Calculated properties

At the PET-OMAD-S (machine-learned potential) level, Pb$_3$Hg$_3$S$_3$TeSe$_2$ [P31m] shows an elastic constant C11 of 43.16 GPa, an elastic constant C12 of 21.82 GPa, an elastic constant C13 of 12.74 GPa, an elastic constant C33 of 42.20 GPa and an elastic constant C44 of -17.32 GPa.

At the PET-MAD-S 1.6 (machine-learned potential) level, HfSi2C2Sn [P3m1] shows an elastic constant C11 of 284.1 GPa, an elastic constant C12 of 133.1 GPa, an elastic constant C13 of 43.93 GPa, an elastic constant C33 of 306.2 GPa and an elastic constant C44 of -1487 GPa.

At the PBE level, body-centered cubic titanium (remark: doubtful: the cell is unstable against strain in DFT) shows an elastic constant C11 of 92.55 GPa, an elastic constant C12 of 113.7 GPa and an elastic constant C44 of 41.45 GPa.

According to PET-OMat-S+D3(BJ) (machine-learned potential), GeSnAs$_2$ [R3m] has an elastic constant C11 of 67.69 GPa, an elastic constant C12 of 19.01 GPa, an elastic constant C13 of 8.06 GPa, an elastic constant C33 of 30.92 GPa and an elastic constant C44 of -17.70 GPa.

According to MACE-MPA-0 (machine-learned potential), Ti$_4$Cu$_5$Ni [P4/mmm] has an elastic constant C11 of 132.9 GPa, an elastic constant C12 of 137.9 GPa, an elastic constant C13 of 116.4 GPa, an elastic constant C33 of 131.6 GPa and an elastic constant C44 of 67.49 GPa.

According to PET-OMAD-S (machine-learned potential), Au$_3$Ga [Pm$\bar{3}$m] has an elastic constant C11 of 138.7 GPa, an elastic constant C12 of 143.8 GPa and an elastic constant C44 of -3.76 GPa.

According to PET-OMat-S (machine-learned potential), MnNiPI [P3m1] has an elastic constant C11 of 66.91 GPa, an elastic constant C12 of 40.59 GPa, an elastic constant C13 of 7.03 GPa, an elastic constant C33 of 61.37 GPa and an elastic constant C44 of -60.42 GPa.

According to MACE-MPA-0 (machine-learned potential), RuFeSi$_4$ [R$\bar{3}$m] has an elastic constant C11 of 170.2 GPa, an elastic constant C12 of 143.6 GPa, an elastic constant C13 of 132.0 GPa, an elastic constant C33 of 180.8 GPa and an elastic constant C44 of 65.22 GPa.

At the SevenNet-l3i5 (machine-learned potential) level, BaReO$_3$ [P6$_3$/mmc] (remark: doubtful: it relaxed to a cell whose proportions differ from the given one's by over 8%) shows an elastic constant C11 of 132.4 GPa, an elastic constant C12 of 72.62 GPa, an elastic constant C13 of 5.16 GPa, an elastic constant C33 of 282.8 GPa and an elastic constant C44 of -16.60 GPa.

At the MACE-MPA-0 (machine-learned potential) level, B2 AgCd shows an elastic constant C11 of 63.72 GPa, an elastic constant C12 of 67.85 GPa and an elastic constant C44 of 39.03 GPa.

At the SevenNet-l3i5 (machine-learned potential) level, GeRuSi [F$\bar{4}$3m] shows an elastic constant C11 of 137.6 GPa, an elastic constant C12 of 166.0 GPa and an elastic constant C44 of -36.14 GPa.

According to PET-OMat-S (machine-learned potential), Fe$_2$CoNi [P4mm] has an elastic constant C11 of 148.3 GPa, an elastic constant C12 of 170.8 GPa, an elastic constant C13 of 118.1 GPa, an elastic constant C33 of 222.9 GPa and an elastic constant C44 of 98.41 GPa.

At the PBE level, CaHgZn$_2$S$_4$ [P3m1] (remark: doubtful: the cell is unstable against strain in DFT) shows an elastic constant C11 of 72.39 GPa, an elastic constant C12 of 37.75 GPa, an elastic constant C13 of 36.89 GPa, an elastic constant C33 of 107.6 GPa and an elastic constant C44 of -53.08 GPa.

According to PET-OMat-S (machine-learned potential), PtAl2 [I4/mmm] (on the lattice of CoAl2) has an elastic constant C11 of 267.5 GPa, an elastic constant C12 of 289.6 GPa, an elastic constant C13 of 300.7 GPa, an elastic constant C33 of 188.5 GPa and an elastic constant C44 of 125.4 GPa.

At the CHGNet 0.3.0 (machine-learned potential) level, Au [Im-3m] shows an elastic constant C11 of 122.5 GPa, an elastic constant C12 of 130.1 GPa and an elastic constant C44 of 0.53 GPa.

At the SevenNet-0 (machine-learned potential) level, IrZrP2 [P4/nmm] shows an elastic constant C11 of 227.6 GPa, an elastic constant C12 of 146.9 GPa, an elastic constant C13 of 115.6 GPa, an elastic constant C33 of 215.2 GPa and an elastic constant C44 of -3.02 GPa.

At the PET-OMat-S (machine-learned potential) level, RuMo$_2$Pd [P4/mmm] shows an elastic constant C11 of 180.6 GPa, an elastic constant C12 of 324.8 GPa, an elastic constant C13 of 115.3 GPa, an elastic constant C33 of 300.0 GPa, an elastic constant C44 of 79.96 GPa and a highest zone-centre vibration of the computed cell of 237.8 cm⁻¹.

At the PET-MAD-S 1.6 (machine-learned potential) level, ScTlTe$_2$ [I4/mcm] (remark: doubtful: the cell is unstable against strain in DFT) shows an elastic constant C11 of 28.56 GPa, an elastic constant C12 of 11.37 GPa, an elastic constant C13 of 12.93 GPa, an elastic constant C33 of 57.33 GPa and an elastic constant C44 of -1.20 GPa.

According to PBEsol, LiNa$_3$O$_2$ [R$\bar{3}$m] has an elastic constant C11 of 50.11 GPa, an elastic constant C12 of 24.11 GPa, an elastic constant C13 of 27.54 GPa, an elastic constant C33 of 52.59 GPa and an elastic constant C44 of 1.91 GPa.

According to PBE, Ag$_3$HBr$_2$ [P$\bar{3}$m1] (remark: doubtful: the cell is unstable against strain in DFT) has an elastic constant C11 of 41.72 GPa, an elastic constant C12 of 53.77 GPa, an elastic constant C13 of 43.41 GPa, an elastic constant C33 of 86.56 GPa and an elastic constant C44 of 12.62 GPa.

At the MACE-MPA-0 (machine-learned potential) level, KLiTaNbO$_6$ [R3] (remark: doubtful: the cell is unstable against strain in DFT) shows an elastic constant C11 of 124.0 GPa, an elastic constant C12 of -0.37 GPa, an elastic constant C13 of 17.60 GPa, an elastic constant C33 of 167.3 GPa and an elastic constant C44 of -16.97 GPa.

At the MACE-MPA-0 (machine-learned potential) level, Mo$_3$TiN$_4$ [R$\bar{3}$m] shows an elastic constant C11 of 440.8 GPa, an elastic constant C12 of 228.7 GPa, an elastic constant C13 of 216.4 GPa, an elastic constant C33 of 403.5 GPa and an elastic constant C44 of -581.1 GPa.

According to MACE-MPA-0 (machine-learned potential), Pd$_3$Au$_3$Sb$_2$ [R$\bar{3}$m] has an elastic constant C11 of 144.3 GPa, an elastic constant C12 of 121.0 GPa, an elastic constant C13 of 74.42 GPa, an elastic constant C33 of 108.5 GPa and an elastic constant C44 of 5.44 GPa.

According to MACE-MPA-0 (machine-learned potential), FeCoPt$_2$ [Fm$\bar{3}$m] (remark: not the ground state) has an elastic constant C11 of 109.4 GPa, an elastic constant C12 of 247.0 GPa and an elastic constant C44 of 122.8 GPa.

At the MACE-MPA-0 (machine-learned potential) level, HfZr$_2$SnS$_8$ [I$\bar{4}$] shows an elastic constant C11 of 141.8 GPa, an elastic constant C12 of 79.96 GPa, an elastic constant C13 of 62.30 GPa, an elastic constant C33 of 149.1 GPa and an elastic constant C44 of -3.47 GPa.

At the PBE level, AgBeP [P4/nmm] (remark: doubtful: the cell is unstable against strain in DFT) shows an elastic constant C11 of 136.8 GPa, an elastic constant C12 of 51.48 GPa, an elastic constant C13 of 51.41 GPa, an elastic constant C33 of 146.9 GPa and an elastic constant C44 of 14.85 GPa.

According to PET-OMat-S (machine-learned potential), Ni$_4$Cu$_3$In$_7$ [P3m1] has an elastic constant C11 of 39.93 GPa, an elastic constant C12 of 50.43 GPa, an elastic constant C13 of 47.98 GPa, an elastic constant C33 of 82.79 GPa and an elastic constant C44 of 7.63 GPa.

According to rigid-ion Morse (force field), Si$_3$GeO$_8$ [R$\bar{3}$] has an elastic constant C11 of 269.4 GPa, an elastic constant C12 of 402.1 GPa, an elastic constant C13 of 271.4 GPa, an elastic constant C33 of 425.5 GPa and an elastic constant C44 of -25.34 GPa.

At the MACE-MPA-0 (machine-learned potential) level, Ru2Ni [Fm-3m] (remark: doubtful: the cell is unstable against strain in DFT) shows an elastic constant C11 of 202.1 GPa, an elastic constant C12 of 173.8 GPa and an elastic constant C44 of -48.67 GPa.

According to PBEsol, AlCu [Pm$\bar{3}$m] (remark: doubtful: the cell is unstable against strain in DFT) has an elastic constant C11 of 116.4 GPa, an elastic constant C12 of 137.9 GPa and an elastic constant C44 of 53.91 GPa.

According to PET-OMat-S (machine-learned potential), titanium disilicide (TiSi$_2$) [Fm$\bar{3}$m] (remark: doubtful: the cell is unstable against strain in DFT) has an elastic constant C11 of 35.30 GPa, an elastic constant C12 of 128.6 GPa and an elastic constant C44 of 3.69 GPa.

At the MACE-MPA-0 (machine-learned potential) level, V$_2$MnCoBi$_2$ [R3m] shows an elastic constant C11 of 122.3 GPa, an elastic constant C12 of 91.58 GPa, an elastic constant C13 of 101.2 GPa, an elastic constant C33 of 127.7 GPa and an elastic constant C44 of 29.23 GPa.